{"formula": "Cu2InAlSe4", "sg": "I-42m", "xc": "r²SCAN with spin–orbit coupling", "remark": "The undoped crystal's own electrons and holes change the coefficient by 10 μV/K or more up to 10¹⁹ per cm³ at 600 K and up to 10¹⁹ at 900 K, and the second set's often at heavier doping and lower temperature too. Those values, of which some even have their sign reversed, hang on the gap, and on giving electrons and holes the same relaxation time. r2SCAN usually makes a gap too narrow. HSE06 gives these bands a gap of 1.14 eV", "intrinsic charge-carrier density (ni, 300 K) [per cm³]": 1.9e+15, "intrinsic charge-carrier density (ni, 600 K) [per cm³]": 3.6e+17, "intrinsic charge-carrier density (ni, 900 K) [per cm³]": 3e+18}
{"formula": "H-type lanthanum disilicate", "case": "at T = 600 K", "xc": "DFT-r2SCAN", "κL,a [W/(m K)]": 1.6, "LTC along the b-axis [W/(m K)]": 1.4, "κL,c [W/(m K)]": 1.5}
{"formula": "2H-tungsten telluride", "sg": "P63/mmc", "xc": "r²SCAN+rVV10 and r²SCAN", "electron polaron coupling constant α": 0.046, "electron-polaron binding energy Eb [meV]": 1.2, "polaron mass for electrons [m_0]": 0.44, "average ħω_LO [meV]": 26}
{"formula": "Ba2MoO4", "sg": "Immm", "xc": "r²SCAN+U", "volume [Å3/atom]": 15.8}
{"formula": "Ba3(PSe4)(PO4)", "sg": "P-1", "case": "at 300 K", "xc": "DFT-r2SCAN", "median mean free path (MFP) of heat-conducting phonons [nm]": 3.1, "median group velocity vg of the heat carriers [km s⁻¹]": 1.3, "median phonon lifetime (heat-carrying modes) [ps]": 2.3}
{"formula": "AuSe2O5", "sg": "C2/c", "xc": "r²SCAN+rVV10", "vibrational free energy at 50 K [meV/atom]": 62, "vibrational free energy at 100 K [meV/atom]": 59, "vibrational free energy at 200 K [meV/atom]": 45, "vibrational free energy at 298 K [meV/atom]": 24, "vibrational free energy at 600 K [meV/atom]": -77, "vibrational free energy at 1000 K [meV/atom]": -268}
{"formula": "AgCrHfS4", "sg": "Imma", "case": "at 600 K", "xc": "DFT-r2SCAN", "force from third-order IFCs as % of that from second-order IFCs at classical thermal displacements": 27, "percent of heat-carrying phonon scattering due to four-phonon processes": 17, "coherences' conductivity κC as a percentage of total lattice thermal conductivity": 14}
{"formula": "SrSbO2F", "sg": "P21/m", "case": "at T = 300 K", "xc": "DFT-r2SCAN", "frequency at which the normalised accumulated lattice thermal conductivity for 100 nm crystallites reaches 50% [cm^-1]": 63, "frequency at which the normalised accumulated lattice thermal conductivity for 100 nm crystallites reaches 90% [cm^-1]": 369}
{"formula": "potassium difluorophosphate (KPO2F2)", "sg": "Pnma", "case": "holes", "xc": "HSE06 with spin–orbit coupling", "remark": "The holes are so heavy that they may hop rather than move in bands, which the calculation assumes", "Seebeck coefficient S at T = 600 K and doping concentration 1e+18 cm⁻³ [uV/K]": 807, "Seebeck coefficient S at T = 600 K and doping concentration 1e+19 cm⁻³ [uV/K]": 609, "Seebeck coefficient S at T = 600 K and doping concentration 1e+20 cm⁻³ [uV/K]": 410, "Seebeck coefficient S at T = 600 K and doping concentration 1e+21 cm⁻³ [uV/K]": 209}
{"formula": "Zr(PO4)F", "sg": "C2/c", "case": "electrons", "xc": "HSE06 with spin–orbit coupling", "(S²σ/τ)_max at T = 300 K [×10¹⁰ W/(m K² s)]": 13, "(S²σ/τ)_max at T = 600 K [×10¹⁰ W/(m K² s)]": 24, "(S²σ/τ)_max at T = 900 K [×10¹⁰ W/(m K² s)]": 28}
{"formula": "MgNiGa4O8", "sg": "R3m", "xc": "r²SCAN+U and HSE06", "remark": "signs depend on the cell's orientation", "piezoelectric stress coefficient e15 [C/m²]": -0.16, "piezoelectric stress coefficient e22 [C/m²]": 0.26, "piezoelectric stress coefficient e31 [C/m²]": -0.10, "piezoelectric stress coefficient e33 [C/m²]": 0.32}
{"formula": "Ba3LaIrO6", "sg": "R-3c", "case": "at T = 600 K", "xc": "DFT-r2SCAN", "frequency at which the normalised accumulated lattice thermal conductivity for 100 nm crystallites reaches 50% [cm^-1]": 62, "frequency at which the normalised accumulated lattice thermal conductivity for 100 nm crystallites reaches 90% [cm^-1]": 149}